r2SCAN+D3(BJ)-ATM run on orthorhombic O4SeTe [C2221, No. 20] (remark: doubtful: it includes the strain energy of another functional's geometry) finished: TeO2–SeO2 mixing energy (P41212 endmembers as reference) = 14.12 meV atom⁻¹